orthorhombic Mo3NbTi2 [Cmmm] by r2SCAN -> permittivity at 633 nm (ε1) -2.5, permittivity at 633 nm (ε2) 18
hexagonal Al3PdIr2Y3 [P-62m] by r2SCAN -> permittivity at 633 nm (ε1) -2.3, permittivity at 633 nm (ε2) 13
MgRh2ZnGa2 [P-3m1] by r2SCAN -> permittivity at 633 nm (ε1) -1.5, permittivity at 633 nm (ε2) 11
Au3Ga2Al [Pmmn] by r2SCAN -> permittivity at 633 nm (ε1) -9.0, permittivity at 633 nm (ε2) 31
orthorhombic Ag3PtBa2 [Fmmm] by r2SCAN -> permittivity at 633 nm (ε1) 1.4, permittivity at 633 nm (ε2) 12
orthorhombic Au3Ca8As2 [Cmmm] by r2SCAN -> permittivity at 633 nm (ε1) 1.4, permittivity at 633 nm (ε2) 3.6
orthorhombic Ni2VB4 [Immm] by r2SCAN -> permittivity at 633 nm (ε1) 4.5, permittivity at 633 nm (ε2) 22
SrScIn [P63/mmc] by r2SCAN -> permittivity at 633 nm (ε1) -4.9, permittivity at 633 nm (ε2) 15
monoclinic PdBaBr5 [C2/c] by r2SCAN+rVV10 -> permittivity at 633 nm (ε1) 6.9, permittivity at 633 nm (ε2) 3.3
tetragonal Au2PdY3 [P4/mmm] by r2SCAN -> permittivity at 633 nm (ε1) -4.7, permittivity at 633 nm (ε2) 4.5
Pt3B2 [R-3c] by r2SCAN -> permittivity at 633 nm (ε1) 8.8, permittivity at 633 nm (ε2) 18
RuIr3Ga4 [I4/mmm] by r2SCAN -> permittivity at 633 nm (ε1) 3.2, permittivity at 633 nm (ε2) 14